formula; symmetry; system; functional; remark; result
InGaZnO4 (IGZO); P2/m, #10; H–vacancy complex (H_i–Va_In), Ga and Zn ordered in rows, charge -1, spin 1/2, on the In site with 6 O at a mean 2.19 Å, about Cs symmetry, nucleus: In with 6 O at 2.10 to 2.27 Å, 2.23 Å from the atom with the most spin, mean of 2 alike; DD-PBE0 on HSE06 geometries; -; "quadrupolar coupling constant CQ of ¹¹⁵In 158 MHz; Voronoi atomic spin population ρ -0.005 electrons"
gaseous RuOF; -; name: fluorooxoruthenium; binary-encounter-Bethe (BEB) theory on Hartree-Fock orbitals with an ωB97M-V threshold; "not checked against measurements; Hartree-Fock's electronic state may differ from DFT's; a ground state's spin is unsure"; "total electron-impact ionization cross section at the peak 6.87 Å²; electron energy at the peak of the ionisation cross section 100 eV"
beta-Si3N4; P63/m; Au on Si's site, net spin 1 μB at charge -2 and 0 μB at charge -3; r2SCAN meta-GGA; this method missed its lab check; "charge-state transition level (3-/2-) referenced to the VBM 2.74 eV; charge-state transition level (3-/2-) under the CBM 2.25 eV"
HfO2; P21/c; baddeleyite structure, axes a < b < c, β = 100°, in tension along [001], other stresses relaxed; r2SCAN meta-GGA; not checked against measurements; engineering tensile strain at peak stress 7.5 %
Si2H6 adsorbed on hydroxylated anatase TiO2(001), with 4.7 terminal OH per nm²; -; coverage 0.78 per nm², intact; RPBE-D3//r2SCAN+rVV10; "not checked against measurements; the real surface's reconstruction is left out; at best metastable, as a reacted form is lower in r2SCAN+rVV10"; electronic adsorption energy ΔE_ads, exothermic negative -0.49 eV
reaction RhCp(CO)2* → RhCp(CO)* + CO* on Si-terminated MnP-type RhSi(011) (axes b < a < c); -; -; harmonic transition-state theory on rev-vdW-DF2; "this method missed its lab check on barriers; the barrier may be too low, as DFT didn't follow the whole path"; "log₁₀ of the forward rate constant kf (s⁻¹) at 200 °C 8.7; log₁₀ of the forward rate constant kf (s⁻¹) at 300 °C 9.5; log₁₀ of the forward rate constant kf (s⁻¹) at 400 °C 10.1; log10 of the site-normalized backward rate constant in s⁻¹ at unit coverages, 300 °C 3.1; base-10 logarithm of the reactive sticking coefficient at 300 °C 0.0"
amorphous BN (sp²-bonded) containing one interstitial Sn atom; -; charge 0, mean over cells' lowest sites; PBEsol on r2SCAN geometries; "not checked against measurements; the glass is a bond-switching model; the guest binds to a flaw of the glass in some cells; an electronic state is unsure; the glass settled further in some cells; charge or spin leaves the guest in some cells"; "solution energy relative to bulk Sn 0.65 eV; formation energy with μ_Sn set to the energy of an isolated Sn atom -2.92 eV"
vitreous Ga2O3; -; one H2 molecule, at one cell's lowest site, centred 2.66 Å from the nearest atom of the undisturbed glass, closest contact H to O 2.35 Å; PBE0-D3(BJ) on r2SCAN+rVV10 geometries; "not checked against measurements; a learned potential made the glass; for the intact gas, which may also react with the glass"; solution energy (relative to the free gas, negative if bound) -0.13 eV
amorphous SiO2 with 4.1 OH per nm²; -; "band of the symmetric C-H stretch of CH2 bonded to C and N (mixed with the symmetric C-H stretch of CH3 bonded to N; 2 modes per cell) at the reacting site before the step O-H* + O-Hf(NEtMe)3* → (O)2Hf(NEtMe)2* + HNEtMe (earlier: Hf(NEtMe)4 binds at O-H and loses NEtMe as HNEtMe), 1.5 nm² cell"; rev-vdW-DF2; one small patch, and a learned potential made the glass; average bond length for the stretching mode 1.112 Å
polar orthorhombic (Pca21) HfO2 with Tm on 12.5% of the cation sites and compensating vacancies on 3.12% of the O sites; -; stress-free, one quasi-random Hf28Tm4O62 cell, single domain, axis 1 the long one and 3 along the polarization as counted from fluorite; HSE06 hybrid DFT; not checked against measurements; "stiffness tensor element c44 80 GPa; stiffness tensor element c55 60 GPa; stiffness tensor element c66 104 GPa"
the aqueous equilibrium [As(OH)3] + C3H4O4 ⇌ [As(C3H3O4)(OH)2] + H2O; -; ligand, in any protonation state: malonate; PBE0-D3(BJ)/SMD//B3LYP-D4 with no outer waters; not checked against measurements, and ωB97M-V/SMD's mean absolute error on binding constants is 8.1 log units; logarithmic equilibrium constant log K at 25 °C -0.9
perovskite SrHfO3 supercell of 8 formula units with 1 Hf replaced by Al and another 1 by Nb; -; lowest arrangement found, stress-free, space group P-1, pseudocubic axes a ≤ b ≤ c; DFT-LDA; the same calculation in PBEsol on the r2SCAN+rVV10 structure missed its lab check; "electronic contribution to the permittivity along a 4.55; ε∞ along b 4.55; ε∞ (E ∥ c) 4.55"
gas-phase reaction Mo(OH)6 → Mo(OH)5 + OH; -; -; a collision-limit estimate on ωB97M(2)//PBE0-D3(BJ); not checked against measurements; "upper limit of log10 k∞ (k∞ in s⁻¹) at 200 °C -5.4; upper limit of log10 k∞ (k∞ in s⁻¹) at 300 °C -1.1; upper limit of log10 k∞ (k∞ in s⁻¹) at 400 °C 1.9"
solution-phase equilibrium C2H2O4 + [Zr(OH)2(H2O)6]²⁺ ⇌ [Zr(C2O4)(H2O)6]²⁺ + 2 H2O (solvent: water); -; ligand, in any protonation state: oxalate; ωB97M-V/SMD//B3LYP-D4 with no outer waters; not checked against measurements, and ωB97M-V/SMD's mean absolute error on binding constants is 8.1 log units; "logarithmic equilibrium constant log K at 25 °C 10.6; standard molar Gibbs energy of reaction at 25 °C -60.7 kJ mol⁻¹"
gas-phase dissociation Pd(acac) → Pd + acac; -; acac: acetylacetonato; r2SCAN-D4//ωB97X-D3(BJ); not checked against measurements; BDE(0 K) 3.02 eV
substitutional Ge at a lattice site 0.8 Å below the stepped Ru(10-15) surface; -; -; rev-vdW-DF2; this method missed its lab check on pure metals; "formation energy of substitutional Ge on the Ru site (referenced to the elemental solids) -1.30 eV; segregation energy relative to the equivalent site 3.9 Å below the surface (negative if this site is favored) -1.54 eV"
non-crystalline In–Ga–Zn oxide with [In]:[Ga]:[Zn] = 3:1:2; -; "Zn atom (bonded to 4 O; 3.57 Å from the defect) at an O vacancy holding one H (charge -1; as H on metal; the missing O was bonded to 2 In and 1 Ga; nearest metals Ga at 1.8 Å, In at 2.2 Å, In at 2.4 Å, Ga at 3.4 Å and Zn at 3.5 Å)"; r2SCAN meta-GGA; "such values missed their lab check; a learned potential made the glass; it may ionize in a larger cell; metals trap two of the electrons, and in HSE06 such forms are almost never as stable as charge +1; the sign means little, as η is near 1"; "⁶⁷Zn quadrupolar coupling constant C_Q 16.8 MHz; EFG asymmetry parameter η 0.98"
the gas-phase dissociative electron attachment e⁻ + InF3(CO) → InF3⁻ + CO; -; -; r2SCAN-D4//ωB97X-D3(BJ); not checked against measurements; thermochemical reaction threshold ΔE(0 K) -2.05 eV
substitutional S on Ni sites at the NiAl(110)/O-terminated α-quartz SiO2(0001) coincidence interface; -; substituting for Ni 0.9 Å from the interface plane, one solute atom per 1.74 nm², matched at 15:8 surface cells, rotated by 30°, SiO2 strained by 2.9% and 0.8%; r2SCAN meta-GGA; "not checked against measurements; an idealized interface, with no sites tried inside the SiO2; the partner has distorted; the solute relaxes over 1 Å off that site"; E_seg relative to a substitutional site in bulk NiAl (negative if bound) -3.98 eV
initially bare monoclinic ZrO2(-111), after replacing 1.5 O per nm² by 2 Cl each; -; 1.33 nm² cell; r2SCAN+rVV10; -; "valence band maximum of the slab relative to vacuum -7.39 eV; LUMO level of the slab relative to vacuum -3.43 eV"
clean W(110) surface; -; "(cyclopentadienyl)trimethoxohafnium adsorbed on a full inhibitor layer of butanethiol (bound by BuSH → C4H9* + S* + ½ H2; 2.7 per nm²), less one molecule per cell,, 1.48 nm² cell"; transition-state theory on r2SCAN+rVV10; "not checked against measurements; with estimated vibrations"; "Arrhenius activation energy Ea,des for desorption of the intact molecule, T = 250 °C 0.94 eV; log10 A (s⁻¹), molecular desorption, 250 °C 18.3; decadic logarithm of the molecular desorption rate constant in s⁻¹ at 150 °C 7.2; decadic logarithm of the molecular desorption rate constant in s⁻¹ at 250 °C 9.3; decadic logarithm of the molecular desorption rate constant in s⁻¹ at 350 °C 10.7"
amorphous In-Zn-O with In:Zn = 1:1; -; O atom (neighbours Zn at 1.95 Å (which has 5 O), Zn at 2.02 Å (4 O), In at 2.16 Å (4 O), In at 2.17 Å (5 O)), defect-free, quenched sample 2, 1 eV broadening, energy scale calibrated to ZnO's measured peak; r2SCAN with a full core hole; "not checked against measurements; a learned potential made the glass"; "O K-edge absorption cross section at the 1st of 3 peaks 0.85 Mb; O K-edge absorption cross section at the 2nd of 3 peaks 1.00 Mb; O K-edge NEXAFS cross section at the 3rd of 3 maxima 0.42 Mb"
sphalerite-type ZnO with Mg occupying 75% of the cation sublattice; -; stress-free, one quasi-random Mg36Zn12O48 cell; DFT (PBEsol); not checked against measurements; energy difference from the wurtzite phase, E − E_wurtzite 48.4 meV per formula unit
fluorine-doped β-Ga2O3 (C2/m) at a doping level of 6.3×10²⁰ cm⁻³ (1.11% of the oxygen sites); -; periodic array of neutral dopants, site beside 3 Ga (1 of them tetrahedral), at the undoped r2SCAN lattice, site symmetry m, no spin-orbit coupling; LAK on r2SCAN geometries; "the same calculation in HSE06 missed its lab check; another form is close in energy, and other methods may prefer it"; calculated doping-induced band gap change between the host-like band edges -0.042 eV
isolated neutral Se–Rh atom pair; -; lowest electronic state found, spin-unrestricted; scalar-relativistic Hartree-Fock; unlike r2SCAN's; "net number of unpaired electrons at 1 Å 1; net number of unpaired electrons at 1.5 Å 3; net number of unpaired electrons at 1.6 Å 3"
dissociation of adsorbed SiHCl2 into adsorbed SiCl2 and H on the Ni/Si-terminated NiSi(111) surface; -; -; RPBE//rev-vdW-DF2; -; activation energy from the adsorbed reactant 0.48 eV
wurtzite GaN with Be on 4.17% of the cation sites and Sn on 4.17% of the cation sites; -; stress-free, one quasi-random Ga44Be2Sn2N48 cell, single domain; r2SCAN meta-GGA; not checked against measurements; "piezoelectric modulus e33 0.73 C/m2; piezoelectric modulus e31 -0.40 C/m2; piezoelectric modulus e15 -0.27 C/m2; e31,eff of a substrate-clamped thin film -0.58 C/m2"
Si (silicon); -; vanadium interstitial defect, net spin 4 μB at charge +1 and 5 μB at charge 0; r2SCAN + one-dimensional multiphonon theory with HSE06 coupling; "the spin is unsure; this level is far from its measurements; other routes probably dominate; such values missed their lab check badly, and real capture can be far faster"; direct MPE electron capture cross section at 300 K (initial charge +1) 1.3e-17 cm²
native oxide of tungsten, modeled as amorphous WO3 with 4.1 OH per nm²; -; (benzene)(1,3-cyclohexadiene)ruthenium adsorbed, 1.46 nm² cell; r2SCAN+rVV10; one patch of a glass that a learned potential made; "shift in the slab cell's dipole moment caused by adsorption (positive end towards vacuum counted as positive) 0.61 e Å; zero-point correction to the adsorption energy, ΔE_ZPE 0.05 eV; entropy of adsorption in the harmonic approximation at 250 °C and 1 bar -194 J/(mol K)"
gas-phase dissociation SiH2(iPr) → SiH(iPr) + H; -; -; CCSD(T)//ωB97X-D3(BJ); not checked against measurements; BDE(0 K) 2.88 eV
gaseous CHF2CN; -; name: difluoroacetonitrile; ωB97M-V//ωB97X-D3(BJ); the ion is at best metastable; "C 2p weight in the added electron's orbital for the strongly elongated anion 45 %; F 2p weight in the added electron's orbital for the strongly elongated anion 26 %; N 2p weight in the added electron's orbital for the strongly elongated anion 22 %; root-mean-square radius of the extra electron's orbital in the much stretched anion 1.8 Å"
the gas-phase dissociative ionization e⁻ + CF2ClBr → CF2Cl⁺ + Br + 2 e⁻; -; -; PBE0-D3(BJ)//ωB97X-D3(BJ); -; thermochemical reaction threshold ΔE(0 K) 11.22 eV